r2SCAN meta-GGA run on MgCoH₃ (Pm3̄m) finished: highest vibration at Γ, without the longitudinal shift = 1709 cm⁻¹, lowest optical vibration = 171 cm⁻¹, frequency of H in step with its own copies = 1113 cm⁻¹
r2SCAN meta-GGA run on chalcopyrite AgAlS2 (I-42d) finished: highest vibration at Γ, without the longitudinal shift = 441 cm⁻¹, frequency of the strongest infrared line = 441 cm⁻¹, share of the strongest infrared line in the strength of all = 38 %, strength of the strongest infrared line = 563 km/mol per formula unit, strength per volume of all the infrared lines = 17.31 km/mol per Å³
r²SCAN+rVV10 run on HgCl₂·H₂O (P2₁) finished: highest vibration at Γ, without the longitudinal shift = 3697 cm⁻¹, strongest Raman line between 120 and 400 cm⁻¹ = 315 cm⁻¹, scattering efficiency of the strongest Raman line between 120 and 400 cm⁻¹ = 559.3 10⁻⁹ per cm and steradian, scattering efficiency of all the Raman lines between 120 and 400 cm⁻¹, longitudinal ones aside = 732.3 10⁻⁹ per cm and steradian, share of the strongest Raman line between 120 and 400 cm⁻¹ in the spectrum's area = 31 %
r2SCAN meta-GGA run on LaPd₃Al₂ (P6/mmm) finished: highest vibration at Γ, without the longitudinal shift = 331 cm⁻¹, lowest optical vibration = -25 cm⁻¹
r2SCAN meta-GGA run on Cs₂PdCl₄F (Cmmm) finished: highest vibration at Γ, without the longitudinal shift = 517 cm⁻¹
r2SCAN meta-GGA run on CaTi(BO₃)₂ (R3̄) finished: highest vibration at Γ, without the longitudinal shift = 1227 cm⁻¹, strongest Raman line between 120 and 400 cm⁻¹ = 394 cm⁻¹, scattering efficiency of the strongest Raman line between 120 and 400 cm⁻¹ = 161.6 10⁻⁹ per cm and steradian, scattering efficiency of all the Raman lines between 120 and 400 cm⁻¹, longitudinal ones aside = 199.1 10⁻⁹ per cm and steradian, share of the strongest Raman line between 120 and 400 cm⁻¹ in the spectrum's area = 26 %
r2SCAN meta-GGA run on KInCl₂F₂ (Cmcm) finished: highest vibration at Γ, without the longitudinal shift = 478 cm⁻¹, strongest Raman line between 120 and 400 cm⁻¹ = 288 cm⁻¹, scattering efficiency of the strongest Raman line between 120 and 400 cm⁻¹ = 133.8 10⁻⁹ per cm and steradian, scattering efficiency of all the Raman lines between 120 and 400 cm⁻¹, longitudinal ones aside = 172.7 10⁻⁹ per cm and steradian, share of the strongest Raman line between 120 and 400 cm⁻¹ in the spectrum's area = 59 %
r2SCAN meta-GGA run on LiSrP (P63/mmc) finished: highest vibration at Γ, without the longitudinal shift = 409 cm⁻¹, lowest optical vibration = 93 cm⁻¹, root-mean-square frequency of the vibrations = 240 cm⁻¹